α-cristobalite SiO2(101) with 4.9 Si-H per nm², reaction SiMe3(NMe2) → SiMe3* + NMe2* (opening one of the surface's Si-O bonds; SiMe3(NMe2) = (dimethylamino)trimethylsilane), 1.63 nm² cell by r2SCAN+rVV10 => length of the new Si-O bond in the product 1.68 Å, length of the new N-Si bond in the product 1.72 Å